Simulation summary

With B2GP-PLYP-D3(BJ)//ωB97X-D3(BJ), we obtain for the gas-phase dissociative electron attachment e⁻ + CuH(acac) → CuH + acac⁻ (acac: acetylacetonato) (remark: not checked against measurements) a thermodynamic threshold energy at 0 K of -0.69 eV.
Calculations on the gas-phase dissociative electron attachment e⁻ + BS → B + S⁻ with PBE0-D3(BJ)//ωB97X-D3(BJ) (remark: not checked against measurements) yield a thermodynamic threshold energy at 0 K of 3.84 eV.